{"formula": "hydroxylated anatase TiO2(001), with 4.7 terminal OH per nm²", "case": "surface Ti atom (bonded to 5 O, and to O of the adsorbate; 1.6 Å below the adsorbate-free surface's top heavy atom) beside the adsorbed product of the step O-Ti(NMe2)3* + O3 → O-Ti(NMe2)2(NMeCH2-OOOH)* (earlier: Ti(NMe2)4 binds at O-H and loses NMe2 as HNMe2), coverage 0.78 per nm²", "xc": "r2SCAN+rVV10", "remark": "the real surface's full reconstruction is left out; the product may have lower forms", "minimum Ti–O bond length [Å]": 1.84, "max. Ti-O bond distance [Å]": 1.97, "Ti–O bond length to the adsorbate [Å]": 2.34}
{"formula": "ordered Mg0.75Cd0.25Te", "sg": "P-43m", "case": "Ta(Cd) center, ordered alloy, at the chemical-potential limit that minimizes the defect formation energy, μ_Ta = -0.09 eV and μ_Cd = -0.4 eV referenced to the elements", "xc": "r2SCAN+rVV10 with HSE06 band edges", "remark": "an unsure finite-size correction; not checked against measurements", "formation energy at the VBM for charge state +3 [eV]": 0.19}
{"formula": "Hf0.5Zr0.5O2 (polar orthorhombic Pca2₁) doped with Ba on 3.12% of the cation sublattice and charge-balanced by vacancies on 1.56% of O sites", "case": "(111) film, +1% biaxial strain, Zr16Hf15BaO63 SQS cell, homogeneous polarization switching with polar and spacer layers interchanged", "xc": "r2SCAN+rVV10", "mean anion–cation relative displacement [Å]": 0.525, "effective charge of an anion over its travel [e]": -1.95}
{"formula": "gaseous Mo(EtCp)2H2", "case": "name: bis(ethylcyclopentadienyl)dihydridomolybdenum", "xc": "G0W0@ωB97X-D3(BJ)//ωB97X-D3(BJ)", "remark": "not checked against measurements", "electron binding energy of occupied level 7, numbered downward from the highest with degenerate levels taken together [eV]": 9.6, "electron binding energy of occupied level 8, numbered downward from the highest with degenerate levels taken together [eV]": 12.1, "electron binding energy of occupied level 9, numbered downward from the highest with degenerate levels taken together [eV]": 12.2, "electron binding energy of occupied level 10, numbered downward from the highest with degenerate levels taken together [eV]": 12.6, "electron binding energy of occupied level 11, numbered downward from the highest with degenerate levels taken together [eV]": 13.1, "electron binding energy of occupied level 12, numbered downward from the highest with degenerate levels taken together [eV]": 13.7}